{"compound": "gas-phase silylation Ni(tmeda)Cl2 + SiH4 → Ni(tmeda)(SiH3)Cl + HCl", "system": "tmeda: tetramethylethylenediamine", "method": "ωB97X-D3(BJ)", "interatomic distance R(Ni-Si) of the newly created bond in the first product [angstrom]": 2.22, "MBO(Ni–Si) for the new bond in the first product": 0.95, "charge on Ni in the first product from Hirshfeld population analysis [e]": -0.04, "r_H–Cl (new bond in product 2) [angstrom]": 1.28, "MBO of the newly formed H–Cl bond in product 2": 0.99}